Simulation summary

Calculations on SnGeCS in R3m, No. 160 with PBEsol yield a ρ_calc of 5.125 g/cm³, an average nearest-neighbour interatomic distance of 2.191 Å, a cell length a of 4.034 Å, a cell parameter along the c axis of 16.24 Å and a mean S-site bond distance (CN = 4) of 2.433 Å.

Calculations on SnBaO3 in P63/mmc, No. 194 with PBEsol yield a ρ_calc of 6.931 g/cm³, an average nearest-neighbour interatomic distance of 2.211 Å, a cell length a of 5.885 Å, a cell parameter along the c axis of 14.57 Å and a mean Sn-site bond distance (CN = 6) of 2.063 Å. Experimentally, SnBaO3 (perovskite type, Pm-3m) has a density of 7.232 g/cm³ (X-ray cell volume).

Calculations on ZnCdO2 in P3m1, No. 156 with PBEsol yield a ρ_calc of 6.253 g/cm³, an average nearest-neighbour interatomic distance of 2.040 Å, a cell length a of 3.371 Å, a cell parameter along the c axis of 11.32 Å and a mean O-site bond distance (CN = 4) of 2.090 Å.

With rev-vdW-DF2, we obtain for Hg2SnSeTe2 in P3m1, No. 156 a ρ_calc of 8.501 g/cm³, an average nearest-neighbour interatomic distance of 3.008 Å, a cell length a of 4.311 Å, a cell parameter along the c axis of 10.37 Å and an avg. 1NN shell distance (Hg site) of 3.010 Å.

With PBE, we obtain for CoNa3O3 in I-43m, No. 217 (-1.5% uniaxial strain along [001]) a ρ_calc of 2.651 g/cm³, an average nearest-neighbour interatomic distance of 2.025 Å, a min. Co–1NN distance of 1.783 Å, a largest Co–ligand distance in the first coordination shell of 1.787 Å and a mean transverse strain ε_trans of 0.450 %.

Calculations on CrMo3O12 in Pm with rev-vdW-DF2 yield a ρ_calc of 4.413 g/cm³, an average nearest-neighbour interatomic distance of 1.740 Å, a cell length a of 3.945 Å, a unit-cell edge length b of 3.638 Å, a cell parameter along the c axis of 13.94 Å and a lattice parameter β (conventional cell) of 90.00 °.

Calculations on SnRb2F6 in Fm-3m, No. 225 with r2SCAN yield a ρ_calc of 4.065 g/cm³, an average nearest-neighbour interatomic distance of 2.224 Å, a cell length a of 8.705 Å and an avg. 1NN shell distance (F site) of 1.979 Å.

Calculations on HfPbS3 in Pm-3m, No. 221 with r2SCAN yield a ρ_calc of 6.641 g/cm³, an average nearest-neighbour interatomic distance of 2.674 Å, a cell length a of 4.939 Å and a mean Hf-site bond distance (CN = 6) of 2.470 Å. Measurements on HfPbS3 (orthorhombic, Pnma) find a density of 6.84 g/cm³ (X-ray density).

Calculations on SnCs2F6 in Fm-3m, No. 225 with r2SCAN yield a ρ_calc of 4.298 g/cm³, an average nearest-neighbour interatomic distance of 2.259 Å, a cell length a of 9.167 Å and a mean Sn-site bond distance (CN = 6) of 1.974 Å.

With r2SCAN, we obtain for NbWSi2 in Pmc21, No. 26 a ρ_calc of 9.380 g/cm³, an average nearest-neighbour interatomic distance of 2.514 Å, a cell length a of 4.070 Å, a unit-cell edge length b of 4.816 Å, a cell parameter along the c axis of 6.013 Å and a mean Nb-site bond distance (CN = 7) of 2.607 Å.

Calculations on Ga2Sc3N5 in I4/mmm, No. 139 with PBEsol yield a ρ_calc of 5.386 g/cm³, an average nearest-neighbour interatomic distance of 2.165 Å, a cell length a of 3.112 Å, a cell parameter along the c axis of 21.93 Å and a mean Ga-site bond distance (CN = 6) of 2.192 Å.

Calculations on CaMgAsBr in Pmm2 with PBE yield a ρ_calc of 2.717 g/cm³, an average nearest-neighbour interatomic distance of 2.706 Å, a cell length a of 4.589 Å, a unit-cell edge length b of 4.759 Å, a cell parameter along the c axis of 6.135 Å and a mean Br-site bond distance (CN = 4) of 2.931 Å.

Calculations on AsSbSTe2 in R3m with PBE+D3(BJ) yield a ρ_calc of 6.103 g/cm³, an average nearest-neighbour interatomic distance of 2.828 Å, a cell length a of 4.011 Å, a cell parameter along the c axis of 28.36 Å and a mean As-site bond distance (CN = 6) of 2.786 Å.

With PBEsol, we obtain for Au3PS4 in Pmn21, No. 31 a ρ_calc of 7.459 g/cm³, an average nearest-neighbour interatomic distance of 2.186 Å, a cell length a of 7.402 Å, a unit-cell edge length b of 6.697 Å, a cell parameter along the c axis of 6.738 Å and a mean Au-site bond distance (CN = 4) of 2.625 Å.

With PBE, we obtain for ZrMgO3 in R3c, No. 161 a ρ_calc of 4.618 g/cm³ and a cell length a of 5.325 Å.

Calculations on ReSSe in R3m, No. 160 with PBE+D3(BJ) yield a ρ_calc of 9.191 g/cm³, an average nearest-neighbour interatomic distance of 2.437 Å, a cell length a of 3.136 Å, a cell parameter along the c axis of 18.92 Å and a mean Re-site bond distance (CN = 6) of 2.473 Å.